First-principles data

compound  symmetry  method  ε_2 at 3 eV excluding the intraband (Drude) term  ε_2 at 5 eV excluding the intraband (Drude) term
O₆Pd₃Sc  Cmmm, orthorhombic  r²SCAN  8.3  5.6